Zr₃Ta₂C₅ (space group R-3m) | r²SCAN | magnetic moment: 0.00 μB/atom
CaPbTe₂ (space group P4/mmm) | r²SCAN | magnetic moment: 0.00 μB/atom